Compound  Space group  Functional  Result
Li$_2$AcPO  Cmcm  r²SCAN shifted to the HSE06 gap  refractive index at 589 nm (along a) 2.75; refractive index at 589 nm (along b) 2.99; refractive index at 589 nm (along c) 2.69
Rb$_3$GdI$_4$Br$_2$  C2  r²SCAN+rVV10 shifted to the HSE06 gap  refractive index at 589 nm (at 51° from c) 1.70; refractive index at 589 nm (along b) 1.70; refractive index at 589 nm (at 29° from a) 1.72